First-principles data

formula & method & common logarithm of the gate leakage current per unit area [A/cm²] \\
\hline
NbC electrode on 2.2-nm-thick HfO$_2$ and 0.4-nm-thick SiO$_2$ with 1 aluminum atom(s) in the capping plane, 3 oxygen-plane and 4 contact-plane sites unoccupied, and 2 nitrogen atom(s) in the second plane & Tsu-Esaki tunnelling with the PBEsol/HSE06 barrier and PBEsol band mass & -5.53 \\
TiC on 2.9 nm HfO2 and 0.4 nm SiO2, oxygen plane with 3 N, contact plane with 4 Ga, second plane with 3 B & Tsu-Esaki tunnelling with the PBEsol/HSE06 barrier and PBEsol band mass & -7.79 \\
HfN/HfO$_2$/SiO$_2$ (t_HfO$_2$ = 2.2 nm, t_SiO$_2$ = 0.5 nm, O plane with 2 C + 1 N, 2nd plane with 3 C + 1 vac.) & Tsu-Esaki tunnelling with the PBEsol/HSE06 barrier and PBEsol band mass & -2.64 \\
MoC/HfO$_2$ (2.9 nm)/SiO$_2$ (0.4 nm) with 1 Al in the cap plane and 2 Ir in the contact plane & Tsu-Esaki tunnelling with the PBEsol/HSE06 barrier and PBEsol band mass & -6.68 \\
TiN on 2.1 nm HfO2 and 0.5 nm SiO2, cap plane with 1 Ta, oxygen plane with 3 N, contact plane with 4 Hf & Tsu-Esaki tunnelling with the PBEsol/HSE06 barrier and PBEsol band mass & -3.59 \\
ZrN/HfO$_2$ (1.8 nm)/SiO$_2$ (0.5 nm) stack with 1 Y in the cap plane, 3 vacancies in the oxygen plane and 4 vacancies in the contact plane & Tsu-Esaki tunnelling with the PBEsol/HSE06 barrier and PBEsol band mass & -2.47 \\